CsCuAu4 (space group Cmmm) was studied in r2SCAN meta-GGA, where its modulus of elasticity in shear equals 24 GPa and its elastic modulus equals 64 GPa.
Within r2SCAN+D4, Lu3C (space group P-3m1) is found to have a modulus of elasticity in shear of 38 GPa and an elastic modulus of 96 GPa.
Ba9Pd6O2 (space group R-3) was studied in r2SCAN meta-GGA, where its modulus of elasticity in shear equals 12 GPa and its elastic modulus equals 31 GPa.
Ru2GaAlGe (space group I41/amd) was studied in r2SCAN meta-GGA, where its modulus of elasticity in shear equals 121 GPa and its elastic modulus equals 301 GPa.